DFT results

Interstitial Pd in In3AlAs4 [P-43m] (an ordered alloy, with the pure elements as reservoirs) was studied in HSE06 (remark: a lower state may be missing; a hybrid suits this metal reservoir poorly; not checked against measurements), where its E_form (E_F at midgap) equals 0.44 eV, its most stable charge state with the Fermi level at midgap equals 0.00 e, its ΔE_f(q = +1) with the Fermi energy at the VBM equals 0.28 eV and its ΔE_f(q = 0) with the Fermi energy at the VBM equals 0.44 eV.
Within r2SCAN, V_O near an interface of HfO2/SiO2/Si(001) (0.1 Å deep in a-HfO2, measured from interface 3, the 2nd SiO2/HfO2 interface, coordinated by 2 Hf and 1 Si) (remark: one site in one model; a metastable level in HSE06; a lower structure may be missing; the same calculation in HSE06 missed its lab check) is found to have a defect level (+2/+1) above E_V of silicon of 0.74 eV.
Within rev-vdW-DF2, the band of the symmetric N-C stretch of CH3 bonded to N (mixed with the bend of OH bonded to two Al; rock of CH3 bonded to N; one mode per cell) at the reacting site after the step O-H* + SiMe2(NMe2)2 → O-SiMe2(NMe2)* + HNMe2 on hydroxylated α-Al2O3(0001) slab bearing 15.3 bridging OH per square nanometer of surface (cell area 1.4 nm²) (remark: such values missed their lab check in r2SCAN+rVV10; the product may have lower forms) is found to have an ω_harm of 958 cm⁻¹.
TiSi2 (Strukturbericht C54), (113) twin boundary, Ag on Ti site (0.72 nm² of boundary area per solute atom, cell axes in order of increasing length a, b, c) was studied in RPBE (remark: not checked against measurements), where its minimum segregation energy over all sites, relative to a substitutional site in bulk TiSi2 (negative if bound) equals -1.44 eV.
polar orthorhombic (Pca21) ZrO2 with Ce on 12.5% of the cation sites ((001) film at 0% biaxial strain, one quasi-random Zr28Ce4O64 cell, uniform polarization reversal through the tetragonal structure) was studied in r²SCAN+rVV10 (remark: not checked against measurements), where its energy barrier for polarization reversal equals 25.6 meV per formula unit, its energy of the polarization-reversed state with respect to the starting state, for a fixed dopant arrangement equals 3.0 meV per formula unit and its c-axis spontaneous polarization, half the polarization change on switching equals 47.6 μC/cm2.
Within transition-state theory with Eckart tunneling on ωB97M-V//ωB97X-D3(BJ), the gas-phase ligand exchange Pt(CH2CHCH2)2 + AlH3 → PtH(CH2CHCH2) + AlH2(CH2CHCH2) (remark: not checked against measurements; in ωB97M-V at 300 °C it's limited by the products' separation, so only an upper bound; a lower saddle may exist; overstated, as the saddle lies below the reactants; the pair may be trapped as a complex) is found to have a log₁₀ of the rate coefficient in cm³ molecule⁻¹ s⁻¹ at 100 °C in the high-pressure limit of -18.2, a log₁₀ of the rate coefficient in cm³ molecule⁻¹ s⁻¹ at 200 °C in the high-pressure limit of -15.7, a log₁₀ of the rate coefficient in cm³ molecule⁻¹ s⁻¹ at 300 °C in the high-pressure limit of -14.0 and a log₁₀ of the rate coefficient in cm³ molecule⁻¹ s⁻¹ at 400 °C in the high-pressure limit of -12.9.
A Ga atom (bonded to 5 O; 2.91 Å from the defect) at an O vacancy holding two H (charge +2; as one H on metal and a hydroxyl; the missing O was bonded to 1 In, 1 Ga and 1 Zn; nearest metals Ga at 2.1 Å, Zn at 2.2 Å, In at 2.7 Å, Ga at 2.8 Å and Zn at 3.1 Å) in amorphous indium gallium zinc oxide with an atomic ratio of In:Ga:Zn = 1:4:1 was studied in HSE06 on r²SCAN geometries (remark: such values missed their lab check; a learned potential made the glass), where its gallium-71 quadrupolar coupling C_Q equals -15.8 MHz.
an intermediate of the gas-phase ligand exchange MoO2I2 + Al(N(CH3)2)3 → MoO2(N(CH3)2)I + Al(N(CH3)2)2I (singlet, with both the old and the new bonds) was studied in ωB97X-D3(BJ), where its distance between the Al and I atoms that become bonded in the reaction equals 2.62 Å and its Mayer bond index of the Al-I bond that the reaction creates equals 0.62.
Pt_{Si} in 3C-silicon carbide [No. 216] (3C polytype, charge 0, spin 1, about Cs symmetry, nucleus: Si with 4 C at 1.84 to 1.88 Å, 3.13 Å from the atom with the most spin) was studied in HSE06 (remark: the ground state is unsure), where its spin density integrated over the atom's Voronoi cell equals 0.025 electrons, its s-projected spin magnetization within the atom's PAW sphere equals -0.001 electrons, its p contribution to the site's PAW-sphere spin magnetisation equals -0.002 electrons and its atomic d spin population ρ_d (PAW sphere) equals 0.011 electrons.
The reaction Si-O + NH3 → Si-NH2 + H-O of one molecule with one Si-O bond in amorphous HfSiO4 (at one 1.59 Å bond picked for a low transition state, with the attacked Si bonded to 4 O, and the leaving O to 1 Si and 1 Hf at an angle of 117° to the bond, at the transition state) was studied in r²SCAN+rVV10 (remark: a learned potential made the glass; other bonds change too; the attacked bond doesn't fully break), where its Bader charge on Si at the site of attack equals 3.22 e, its Bader charge on the leaving O atom equals -1.45 e, its q_Bader(N of the molecule) equals -1.46 e and its net Bader charge on the transferring H equals 0.69 e.
The Mg_{B}-O_{N} associate in h-boron nitride (at the measured lattice, charge +1, spin 1/2, about Cs symmetry, nucleus: N with 3 B at 1.44 to 1.45 Å, 2.43 Å from the atom with the most spin, mean of 2 alike, the lower in isotropic coupling's size of 2 such) was studied in r²SCAN on HSE06 geometries (remark: in a test radical the isotropic part was over 25% off the all-electron value), where its a_iso(¹⁴N) equals 5.81 MHz and its ¹⁴N anisotropic hyperfine constant b (A∥ = a + 2b) equals 1.99 MHz.
An O atom (neighbours In at 2.10 Å (which has 5 O), In at 2.17 Å (5 O), In at 2.26 Å (6 O), In at 2.35 Å (6 O); 2.31 Å from the defect) at an O vacancy (charge +2; the missing O was bonded to 2 In and 2 Ga; nearest metals In at 2.3 Å, Ga at 2.5 Å, In at 2.6 Å, Ga at 3.0 Å and Ga at 3.3 Å) in reduced-density amorphous InGaZnO4 (ρ = 5.53 g cm⁻³) (1 eV broadening applied, energy calibrant: measured ZnO peak) was studied in LAK with a full core hole on r²SCAN geometries (remark: such values missed their lab check; a learned potential made the glass), where its O K-edge absorption onset at a cross section of 0.25 Mb equals 531.64 eV, its center of gravity of the O K-edge absorption from 528 to 548 eV equals 537.78 eV, its X-ray absorption peak energy E_p (O K edge, 1st of 2 peaks) equals 533.0 eV and its photon energy of O K-edge absorption peak 2 of 2 equals 538.4 eV.
the reaction Ru(CH2CHCHCH2)(PhEt)(g) + 4 CH3OH(g) → Ru(s) + 6 C2H4(g) + 4 HCHO(g) (PhEt: ethylbenzene) was studied in r²SCAN+rVV10//rev-vdW-DF2 (remark: this method missed its lab check, putting depositions too far uphill), where its electronic reaction energy ΔE_r equals 6.42 eV, its ΔG_rxn (200 °C, each gas at 1 bar) equals 1.81 eV, its ΔG_rxn (300 °C, each gas at 1 bar) equals 0.99 eV and its ΔG_rxn (400 °C, each gas at 1 bar) equals 0.19 eV.
Within LAK on r²SCAN+rVV10 geometries, WSe2 (2H polytype, P63/mmc) containing 3.2×10²⁰ O atoms per cm³ on 1% of its Se lattice sites (bulk layered host at its undoped r2SCAN+rVV10 lattice constants, regularly spaced neutral dopants, without spin-orbit effects) (remark: not checked against measurements) is found to have a free-carrier-to-dopant ratio n_free/N_dop (carriers in host bands) of 0.00.
The band of the O-H stretch of weakly hydrogen-bonded OH bonded to Si (the lower in wavenumber of 2 such; one mode per cell) at the reacting site before the step O-H* + Si(nPr)Cl3 → O-Si(nPr)Cl2* + HCl on (101) surface of α-cristobalite SiO2 with 4.9 Q³ silanols/nm² (cell area 1.6 nm²) was studied in PBEsol, where its mean length of the bonds involved in the stretch equals 0.984 Å.
A surface Ti atom (bonded to 5 N, and to Cl of the adsorbate; level with the adsorbate-free surface's top heavy atom; one of 3 alike) beside reacted GaCl3 (split into ClGa (on Ti) and 2 × Cl (on Ti)) on TiN(100) (clean surface) (surface coverage 0.86 nm⁻²) was studied in PBEsol ΔSCF on r²SCAN+rVV10 geometries (remark: its lab check passed, but had no case like this; other products may be lower), where its Ti 2p3/2 binding energy shift relative to the substrate peak equals 0.33 eV.
interstitial H near the interface of nitrided SiO2 on 4H-SiC(11-20) (1.4 Å into the amorphous SiO2 from interface 1, bonded to 1 N at charge +1, bonded to 1 Si at charge -1, Fermi level at the VBM of 4H-SiC, against H2 molecules) was studied in HISS (remark: one site in one model; its depth differs with its charge; not checked against measurements), where its formation energy for a defect charge of +1 equals -1.78 eV.
Within PBEsol on HSE06 geometries, the Sc_{Hf}-W_{Hf} associate in monoclinic hafnium oxide (charge +2, spin 1/2, about C1 symmetry, nucleus: Sc with 7 O at 2.09 to 2.30 Å, part of the defect, 2.18 Å from the atom with the most spin) (remark: not checked against measurements; the sign means little, as η is near 1) is found to have a ⁴⁵Sc quadrupolar coupling constant C_Q of 9.27 MHz.
A vanadium atom occupying a Si lattice site in zinc-blende SiGe (an ordered alloy, charge -1, spin 1, about Td symmetry, nucleus: Ge with 4 Si at 2.39 to 2.40 Å, 6.06 Å from the atom with the most spin, mean of 12 alike) was studied in r²SCAN on HSE06 geometries, where its spin density integrated over the atom's Voronoi cell equals -0.004 electrons.
Ag on Ga's site in GaAl3P4 [P-43m] (an ordered alloy, with the pure elements as reservoirs) was studied in r²SCAN with HSE06 band edges + a polaron self-interaction correction (remark: not checked against measurements), where its E_form (E_F at midgap) equals 2.78 eV and its most stable charge state with the Fermi level at midgap equals -1 e.
Within r2SCAN, a single O atom inserted into amorphous WSi2 (one cell, highest-energy saddle of the lowest-barrier percolating path, nearby atoms: Si 1.71 Å, Si 1.97 Å, W 2.24 Å, ZPE omitted) (remark: not checked against measurements; the glass itself settled at a site, which makes this unsure; the glass itself settled at a saddle, which makes this unsure; for H in metallic glasses such barriers are mostly above the measured ones; a learned potential made the glass) is found to have a diffusion activation energy E_D of 2.47 eV.
An O atom (bonded to 1 In and 2 Ga at 1.84 to 2.23 Å) in amorphous indium gallium zinc oxide with an atomic ratio of In:Ga:Zn = 3:2:1 (melt-quench model no. 4, without defects) was studied in LAK on r²SCAN geometries (remark: such values missed their lab check; a learned potential made the glass), where its ¹⁷O quadrupolar coupling constant C_Q equals 3.86 MHz.
Within PBEsol on r²SCAN+rVV10 geometries, a polar o-phase (Pca21) Hf0.5Zr0.5O2 (001) layer between two grounded Si-terminated CoSi2 (001) contacts (8 cation planes thick, ordered alloy, fluorite-type CoSi2 strained to fit the film, abrupt single-domain model, polarization counted from cubic fluorite, with 1/2 O removed and 1/2 N added for each outermost cation at its top interface, polarized toward the top interface) (remark: not checked against measurements; the electrode is strained by up to 5.1%; includes any change in the interface's reconstruction) is found to have an energy change from the stoichiometric interface (relative to O2 and N2 at 0 K, uncorrected) of 3.20 eV per O replaced.
Ni(PF3)4 adsorbed on Al/Ni-terminated NiAl(110) was studied in detailed balance with unit sticking on optB88-vdW//rev-vdW-DF2 (remark: the same calculation in rev-vdW-DF2 missed its lab check on binding energies), where its log10 of the desorption rate constant in s⁻¹ at 200 °C equals 10.9, its log10 of the desorption rate constant in s⁻¹ at 300 °C equals 11.9 and its log10 of the desorption rate constant in s⁻¹ at 400 °C equals 12.6.